Calculated properties

formula & symmetry & method & remark & average DOS within approximately ±0.4 eV of the Fermi level [states/eV per atom] \\
\hline
Hf₃Ru₄N₇ & C2/m, no. 12 & vdW-DF2 & - & 0.581 \\
LaPdSn₂ & Pnma, no. 62 & PBEsol & doubtful & 0.478 \\